melt-quenched amorphous Ti–Cu (70 at.% Ti and 30 at.% Cu)
functional: r²SCAN
remark: a learned potential made the glass
density: 5.619 g/cm³
mean coordination: 12.3
mean bond length: 2.804 Å
formation energy: 0.0472 eV/atom

glassy As0.25Sb0.36Te0.14Se0.25
functional: r2SCAN with HSE06's shift
remark: a learned potential made the glass; this method failed a lab check: Tauc gap, between like materials
calculated Tauc gap: 0.706 eV

amorphous Si50La26Zr16B8 oxynitride with 20% N
functional: r²SCAN
remark: a learned potential made the glass
static dielectric constant: 12.7

amorphous Zn70Si30 oxide
functional: r2SCAN+rVV10
remark: a learned potential made the glass
density: 4.355 g/cm³
Young's modulus: 81.7 GPa
mean coordination of the cations: 4.15
mean bond length: 1.878 Å
formation energy: -2.12 eV/atom

glassy As0.28Sb0.08Te0.4Se0.24
functional: r²SCAN
remark: a learned potential made the glass
static dielectric constant: 21.8

glassy B0.42C0.22N0.36 (density 3.137 g/cm³)
functional: r2SCAN with HSE06's shift
remark: a learned potential made the glass; this method failed a lab check: refractive index
refractive index at 633 nm: 2.514

melt-quenched amorphous Ca–Cu–Ti (50 at.% Ca, 30 at.% Cu and 20 at.% Ti)
functional: r²SCAN
remark: a learned potential made the glass
density: 2.957 g/cm³
mean coordination: 11.7
mean bond length: 3.294 Å
formation energy: 0.0773 eV/atom

glassy hafnium lanthanum lutetium oxynitride (La/(Hf+La+Lu) = 0.12, Lu/(Hf+La+Lu) = 0.1, N/(N+O) = 0.5)
functional: r2SCAN with HSE06's shift
remark: a learned potential made the glass
calculated Tauc gap: 3.05 eV
refractive index at 633 nm: 2.470

glassy Si0.81Al0.19O1.91
functional: r2SCAN with HSE06's shift
remark: a learned potential made the glass
calculated Tauc gap: 7.01 eV
refractive index at 633 nm: 1.484

amorphous Si21Ge15Te56Se8
functional: r²SCAN
remark: a learned potential made the glass
static dielectric constant: 12.6

glassy Si0.94Al0.06O1.97
functional: r2SCAN with HSE06's shift
remark: a learned potential made the glass
calculated Tauc gap: 7.57 eV
refractive index at 633 nm: 1.469

glassy Zn0.71Mg0.29O
functional: r²SCAN
remark: a learned potential made the glass
static dielectric constant: 11.6